formula & symmetry & case & functional & remark & result \\
\hline
[Pd(NH3)4]²⁺ in aqueous solution & - & square-planar geometry, singlet state & B3LYP-D4/C-PCM with 12 explicit outer waters & a structure keeps a stray imaginary mode & mean bond length from Pd to ammonia 2.061 Å; number of hydrogen bonds donated to the outer waters 6; number of hydrogen bonds accepted from the outer waters 0.00 \\
an extra Na atom in borosilicate glass with four B to 15 Si & - & charge +1, mean over cells & r2SCAN+rVV10 on r2SCAN geometries & not checked against measurements; the glass is a bond-switching model & barrier to migrate 10 Å from its lowest site 0.48 eV \\
bare cobalt(0001) & - & reaction MoO2Cl2 → MoOCl2* + O* at a full inhibitor layer of aniline (bound by aniline → C6H6N* + ½ H2; 2.0 per nm²), less one molecule per cell,, A = 1.47 nm², P = 10 Pa & transition-state theory on r2SCAN+rVV10 & not checked against measurements; no saddle was found; the inhibitors move aside, over an unknown barrier; the product can fall back, so it assumes a further step that takes 1 s; the products lie above the transition state; with estimated vibrations & log10 of the net rate per site in s⁻¹, ignoring competing reactions (250 °C) -5.8; log10 of the net rate per site in s⁻¹, ignoring competing reactions (400 °C) -4.5; log10 of the net rate per site in s⁻¹, ignoring competing reactions (550 °C) -3.7 \\
interstitial Cu atom in a-SiO2 with an OH:Si ratio of 1:6 & - & energetically preferred site of each cell, arithmetic mean over cells & PBEsol on r2SCAN geometries & not checked against measurements; the glass is a bond-switching model & transition level above valence band (+2/+1) 0.08 eV; transition level above valence band (+1/-1) 3.67 eV \\
180° domain wall parallel to (10-10) in SiC (wurtzite, P6_3mc) & - & zigzag inversion domain boundary of IDB* type, (0001) biaxial strain of -4% & LDA on r2SCAN+rVV10 geometries & not checked against measurements & wall energy 595.9 mJ/m² \\
rutile TiO2 supercell (16 formula units) containing 1 oxygen vacancy and 2 Al substituting for Ti & - & most stable structure found, P1 symmetry, monodomain (101) film epitaxially constrained to MoO2, axes referred to ideal rutile, evaluated at fixed strain and 0 K & r2SCAN+rVV10 with PBEsol's Born charges and ε∞ & this method missed its lab check; the rutile cell can't hold a distortion that may lower it; for one orientation of the dopants; seems to include a switch that may be irreversible; the cell is polar, so this may be a frozen ferroelectric's response; r2SCAN+rVV10 missed a lab check of how strain shifts anatase's soft mode; undoped rutile TiO2 comes out much too soft & polarization induced by 1 MV/cm (normal to the film, in the softer sense) 18.29 μC/cm²; energy density stored at 1 MV/cm (normal to the film, in the softer sense) 7.10 J/cm³ \\
Cu2O(100) surface bearing 5.6 bridging OH groups per nm², representing the native oxide of copper & - & reaction TiCl4 → TiCl3* + Cl* (with one of the surface's OH pulled off it and onto the Ti, so that the unit has no bond to the surface), cell footprint 1.43 nm² & HSE06-D3(BJ)//r2SCAN+rVV10 & r2SCAN+rVV10 missed its lab check on barriers & transition-state energy (relative to the separated reactants) -1.25 eV \\
SiClCH3(ads) → CH3(ads) + SiCl(ads) on TaSi2(10-12) with Si termination & - & - & rev-vdW-DF2 & not checked against measurements & reaction energy (each species adsorbed separately) -0.35 eV \\
the aqueous conversion of [Zn(C3H2O4)(OH)(H2O)3]⁻ (distorted trigonal bipyramidal, singlet, ligand bound by 1 carboxyl O) to [Zn(C3H2O4)(OH)(H2O)2]⁻ (tetrahedral, singlet, ligand bound by 1 carboxyl O) & - & balanced by liquid water; ligand, in any protonation state: malonate & r2SCAN-D4/SMD//B3LYP-D4 with no outer waters & not checked against measurements & standard Gibbs energy change at 25 °C -4.8 kJ/mol \\
InGaZnO4 (R3m) with Hf on 11.1% of the Ga sites (1.4×10²¹ cm⁻³) & - & crystal with Ga and Zn in separate layers, periodic array of neutral dopants, at the undoped r2SCAN lattice, no spin-orbit coupling & LAK on r2SCAN geometries & not checked against measurements & Fermi level above the conduction band edge 1.271 eV \\
gaseous SbH2Me & - & name: dihydrido(methyl)antimony & ωB97X-D3(BJ) & - & Hirshfeld charge on the Sb atom 0.20 e; Hirshfeld charge on each lone H on the central Sb -0.06 e; Hirshfeld charge on the methyl ligand -0.08 e \\
rutile TiO2 codoped with 1 Ca_Ti and 2 F_O per 16 f.u. & - & lowest-energy configuration found, relaxed to zero stress, space group P1, parent rutile axes with a ≤ b & LDA & not checked against measurements; the rutile cell can't hold a distortion that may lower it; undoped rutile TiO2 comes out much too soft; includes local shifts around the defects & mean polar displacement of Ti along a 0.004 Å; mean polar displacement of Ti along b 0.010 Å; mean polar displacement of Ti along c 0.010 Å \\
wurtzite zinc oxide & P63mc, no. 186 & N interstitial defect, charge 0, Cs symmetry, local vibrational mode: the highest of 3, mainly a stretch of O-N & r2SCAN & its lab check passed, but had no case like this & harmonic wavenumber 1102 cm-1; harmonic wavenumber (¹⁵N in place of ¹⁴N at the defect's N) 1082 cm-1; harmonic wavenumber (¹⁸O in place of ¹⁶O at an O 1.37 Å from the defect's N) 1074 cm-1 \\
InGaZnO4 in the amorphous phase & - & Ga atom (neighbours O at 1.91, 1.93, 1.96 and 2.17 Å; H at 1.67 Å; nearest metal Ga at 3.10 Å; 1.67 Å from the defect) at an O vacancy holding one H (charge +1; as H on metal; the missing O was bonded to 1 In, 1 Ga and 1 Zn; nearest metals Ga at 2.0 Å, In at 2.3 Å, Zn at 2.5 Å, Ga at 2.8 Å and Ga at 3.2 Å) & r2SCAN & not checked against measurements; a learned potential made the glass; without the cell's charged background, about 0.2 eV higher per unit of positive charge; with the core hole its sign may differ & initial-state Ga 1s binding-energy shift (relative to its element's mean in the defect-free film) 0.71 eV; initial-state Ga 1s binding-energy shift (relative to the same atom without the defect) 0.28 eV \\
one Ti atom on free-standing monolayer 1H-WS2 with a vacancy of one W and all its six S neighbours & - & where it lands & r2SCAN+rVV10 & - & Bader charge of Ti 1.33 e; Hirshfeld moment of Ti 0.28 μB; net spin moment 0 μB; shortest Ti-S distance 2.51 Å; shortest Ti-W distance 2.94 Å \\
CH2(a) → CH(a) + H(a) on CoAl(110)-Al/Co & - & - & RPBE//rev-vdW-DF2 & not checked against measurements & reaction energy (each species adsorbed separately) -0.62 eV \\